| crystal | method | depth of the valence band maximum below the vacuum level [eV] | electron affinity (EA) [eV] |
|---|---|---|---|
| Si(111) with 1/3 ML each of As, H and P under +0.7% strain | HSE06 | 5.48 | 4.40 |
| Si-face 3C-SiC(111) terminated with 2/3 ML CN and 1/3 ML I under −1% strain | r²SCAN | 8.71 | 7.07 |
| −0.7%-strained cubic SiC(111) with its carbon face terminated by equal fractions of CN, fluorine and phosphorus | HSE06 | 9.93 | 7.75 |